DFT results

1. GaN, point defect Be_Ga, charge state -1, free-carrier scattering neglected, defect concentration 1 × 10²⁰ cm⁻³, directionally averaged: HSE06 (partly with r2SCAN force constants) + T-matrix and Boltzmann transport (remark: the same calculation in r2SCAN missed its lab check on dopants that give free carriers; the defect's scattering is probably a little low) 200 K lattice thermal conductivity 256 W/mK, 400 K lattice thermal conductivity 120 W/mK, 600 K lattice thermal conductivity 80.1 W/mK
2. cubic BAs [F-43m, No. 216], point defect Cr_i, neutral charge state, defect density 1×10²⁰ cm⁻³: PBEsol (partly with r2SCAN force constants) + T-matrix and Boltzmann transport (remark: the same calculation in r2SCAN missed its lab check; from a small supercell, whose images affect the defect strongly) 200 K lattice thermal conductivity 174 W/mK, 400 K lattice thermal conductivity 94.6 W/mK, 600 K lattice thermal conductivity 72.1 W/mK
3. cubic diamond (C), substitutional vanadium impurity, charge state -1, 2 unpaired electrons, free-carrier scattering neglected, defect concentration 1 × 10²⁰ cm⁻³: HSE06 (partly with r2SCAN force constants) + T-matrix and Boltzmann transport (remark: the same calculation in r2SCAN missed its lab check on dopants that give free carriers; leaves out scattering by the defect's spin or reorientation; from a small supercell, whose images affect the defect strongly) 200 K lattice thermal conductivity 1010 W/mK, 400 K lattice thermal conductivity 514 W/mK, 600 K lattice thermal conductivity 445 W/mK
4. diamond-cubic Ge [Fd-3m], interstitial Al, charge +1, no free-carrier scattering, 1e20 defects/cm³: HSE06 (partly with r2SCAN force constants) + T-matrix and Boltzmann transport (remark: the same calculation in r2SCAN missed its lab check on dopants that give free carriers; from a small supercell, whose images affect the defect strongly) 200 K lattice thermal conductivity 66.6 W/mK, 400 K lattice thermal conductivity 35.1 W/mK, 600 K lattice thermal conductivity 24.2 W/mK